Calculated properties

HfTaTi2Se8 [Cm, #8], nanosheet, 1 monolayer by r2SCAN+D3(BJ) => mean NN distance 2.566 Å, thickness t measured between outermost atomic centres 3.162 Å, unit-cell parameter a 3.588 Å, b 12.44 Å